DFT results

When FeRuRh10 [C2/m] is calculated with GGA-PBEsol (remark: not the ground state), the calculated band gap is 0.00 eV.